Calculated properties

Ge(100)-(2×1) with mixed SH/H termination, one SH and one H on every dimer, all SH on a common side of the row, etch step (*Ge)2(*GeH)Ge(SH) + HF(g) → (*Ge)2GeF(SH) + *GeH2 (HF breaking the Ge-Ge dimer bond), Ge site with initial Ge–S 2.26 Å and Ge–Ge 2.45/2.46/2.50 Å, 1.28 nm² cell by rev-vdW-DF2//r2SCAN+rVV10 (remark: not checked against measurements) -> adsorption energy before reaction (negative if bound) -0.45 eV, reaction energy (from the separated reactants to the product) -0.26 eV